| Compound | Space group | Theory | Result |
|---|---|---|---|
| Zn2AuTe3 | Cc, monoclinic | r2SCAN+rVV10 | field gradient Vzz (Au) 9.35 ×10²¹ V/m²; field gradient's asymmetry (Au) 0.22; quadrupole coupling size (Au) 124 MHz; highest NQR line (Au) 62.3 MHz |
| La6PtSb2 | P-62m, hexagonal | r2SCAN+rVV10 | field gradient Vzz (Pt) 25.1 ×10²¹ V/m²; field gradient's asymmetry (Pt) 0.10; field gradient's asymmetry (Sb) 0.15 |
| FeIrS4 | P21/c, monoclinic | r2SCAN meta-GGA | field gradient Vzz (Ir) -4.09 ×10²¹ V/m²; field gradient's asymmetry (Ir) 0.82; quadrupole coupling size (Ir) 80.6 MHz; highest NQR line (Ir) 44.6 MHz |
| Rb3AgHg2F9 | P-3m1 | r2SCAN meta-GGA | field gradient Vzz (Hg) -0.99 ×10²¹ V/m²; field gradient's asymmetry (Hg) 0.00; quadrupole coupling size (Hg) 9.23 MHz; highest NQR line (Hg) 4.61 MHz |
| BiAuO3 | Pnma, orthorhombic | r2SCAN+rVV10 | field gradient Vzz (Bi) -9.37 ×10²¹ V/m²; field gradient's asymmetry (Bi) 0.97; field gradient Vzz (Au) -18.1 ×10²¹ V/m²; field gradient's asymmetry (Au) 0.61 |
| TaFeRhPt | Pmmm, orthorhombic | r2SCAN meta-GGA | field gradient Vzz (Pt) 5.90 ×10²¹ V/m²; field gradient's asymmetry (Pt) 0.19 |
| Sc6Ru5Au | Immm, orthorhombic | r2SCAN meta-GGA | field gradient Vzz (Au) 5.14 ×10²¹ V/m²; field gradient's asymmetry (Au) 0.25; quadrupole coupling size (Au) 68.0 MHz; highest NQR line (Au) 34.3 MHz |
| PbIrBr6 | C2/m, monoclinic | r2SCAN+rVV10 | field gradient Vzz (Ir) 16.6 ×10²¹ V/m²; field gradient's asymmetry (Ir) 0.51; quadrupole coupling size (Ir) 327 MHz; highest NQR line (Ir) 170 MHz |
| Ba8AuBi5 | I-4, tetragonal | r2SCAN+rVV10 | field gradient Vzz (Au) -1.45 ×10²¹ V/m²; field gradient's asymmetry (Au) 0.00; quadrupole coupling size (Au) 19.2 MHz; highest NQR line (Au) 9.61 MHz |
| La3Mg3Ir2Au | P-62m | r2SCAN meta-GGA | field gradient Vzz (Ir) 17.3 ×10²¹ V/m²; field gradient's asymmetry (Ir) 0.00; quadrupole coupling size (Ir) 341 MHz; highest NQR line (Ir) 170 MHz |
| CaPt4Sn2 | P42/mnm, tetragonal | r2SCAN meta-GGA | field gradient Vzz (Pt) 8.26 ×10²¹ V/m²; field gradient's asymmetry (Pt) 0.85 |
| La2Ir4AuAs3 | P-4m2, tetragonal | r2SCAN meta-GGA | field gradient Vzz (Au) -0.59 ×10²¹ V/m²; field gradient's asymmetry (Au) 0.00 |